compound; space group; system; theory; remark; result
IrRhNi2Al4; R-3m; -; HISS+SOC; -; cell volume per atom 12.5 Å³/atom
PbMgSeTe; P2/m; -; HSE06; -; calculated electronic band gap 0.69 eV
Ru4IrPtNi2Al8; Fmm2; -; v2-sregTM; -; "reflectance R at λ = 589 nm 48.95 %; 589 nm refractive index 2.749; 589 nm extinction coefficient 2.736; 193 nm refractive index 2.411; 193 nm extinction coefficient 1.702"
Ir3RhAl4; P2/m; -; RPA@r²SCAN; -; enthalpy of formation -0.82 eV per atom
RhPt8; I4/mmm; +1.5% uniaxial strain along [001]; GFN1-xTB (tight binding); -; cell volume per atom 17.1 Å³/atom
VReSe3Te; Pm; -1% biaxial strain in the (001) plane; PBEsol+DMFT; -; "long-time d-shell moment in the paramagnet (maximum over sites) 0.149 Bohr magnetons; max. d-shell μ_inst 1.792 Bohr magnetons; quasiparticle mass enhancement 1/Z 1.116"
ScMn2P2; I4/mmm; -; optPBE-vdW; -; cell volume per atom 13.5 Å³/atom
Ta3ZrW2C3; P3m1; -; WC; doubtful: it includes the strain energy of another functional's geometry; enthalpy of formation -0.48 eV per atom
ZrSnSe2S2; P-4; -; PBEsol; -; cell volume per atom 29.0 Å³/atom
NiCu3Al4; Cmmm; -; MACE-MPA-0 (machine-learned potential); doubtful: it relaxed to a cell whose proportions differ from the given one's by over 8%; lowest Γ-point phonon frequency excluding acoustic modes (imaginary reported as negative) 89.08 cm^-1
Ti3Ni; I4/mmm; -; PBEsol+DMFT; -; calculated electronic band gap 0.00 eV
RuAu6Al; P4/mmm; -; MACE-MPA-0 (machine-learned potential); doubtful: it relaxed to a cell whose proportions differ from the given one's by over 8%; enthalpy of formation 0.11 eV per atom